Formula & Symmetry & System & Functional & Result \\
\hline
Cd₆TeSSe₄ & No. 8 & - & PET-MAD-S 1.6 (machine-learned potential) & transverse speed of sound in a polycrystal 1.571 km/s; elastic Debye temperature 171.2 K \\
Cd₂SeTe & No. 156 & (11-20) slab, 11.0 Å slab & LDA & surface energy 0.32 J/m2 \\